Simulation summary

Calculations on CH3* on Al-terminated γ-TiAl(110) (surface cell area 1.37 nm²) with RPBE//rev-vdW-DF2 (remark: not checked against measurements; the surface itself rearranges) yield an adsorption energy per adsorbate averaged over the adlayer, 2.9 per square nanometre, negative if bound of -1.49 eV, an adsorption energy per adsorbate averaged over the adlayer, 5.8 per square nanometre, negative if bound of -1.55 eV, an adsorption energy per adsorbate averaged over the adlayer, 7.3 per square nanometre, negative if bound of -1.48 eV and an adsorption energy per adsorbate averaged over the adlayer, 10.2 per square nanometre, negative if bound of -1.33 eV.